Computed values

compound; space group; case; functional; remark; log10 of the solubility in Br atoms per host atom (100 °C); log10 of the solubility in Br atoms per host atom (400 °C); log10 of the solubility in Br atoms per host atom (800 °C)
hexagonal elemental ruthenium (Ru); P63/mmc; Br_i, in 1 bar HBr + 1 bar H2, provided no compound precipitates; r2SCAN+rVV10 on rescaled r2SCAN geometries; "not checked against measurements; the small cell strains the interstitial, raising its energy"; -141.4; -80.9; -52.8
W; Im-3m; Br trapped at a vacancy, vacancies in equilibrium, under 1 bar each of HBr and H2, if no compound forms; PBEsol on rescaled r2SCAN geometries; not checked against measurements; -65.7; -38.2; -25.4
Ir; Fm-3m; Br trapped at a vacancy, vacancies in equilibrium, under 1 bar each of HBr and H2, if no compound forms; RPBE on rescaled r2SCAN geometries; not checked against measurements; -75.0; -43.2; -28.4
Mo; Im-3m; Br trapped at a vacancy, vacancies in equilibrium, under 1 bar of Br2, if no compound forms; RPBE on rescaled r2SCAN geometries; not checked against measurements; -51.6; -30.3; -20.3
orthorhombic titanium disilicide (TiSi2); Fddd; Br_i, Br_Si plus the kicked-out Si atom, p_Br2 = 1 bar, competing compounds not considered; RPBE on rescaled r2SCAN geometries; not checked against measurements; -63.7; -37.5; -25.3